First-principles data

Task: estimate the DFT-r2SCAN result for K4HfSb2F14 (P-1).
Answer: nearest-neighbour Sb–F distance 1.96 angstrom, nearest-neighbour Hf–F distance 2.00 angstrom and nearest-neighbour K–F distance 2.63 angstrom

Task: estimate the DFT-r2SCAN result for Co5RhIr6 (Immm).
Answer: N(E_F) with SOC 0.86 per eV per atom and E_coh with spin-orbit coupling 5.51 eV/atom

Q: What does r²SCAN+U+rVV10 give for NaCdCrCl6 (P-31c)?
A: The average volume per atom is 23.4 Å3/atom.

Q: What does DFT-r2SCAN give for Ti3FeIr2Ga2Al (Amm2)?
A: The single-crystal elastic constant C44 is 82.5 GPa, the single-crystal elastic constant C55 is 84.0 GPa and the single-crystal elastic constant C66 is 79.5 GPa.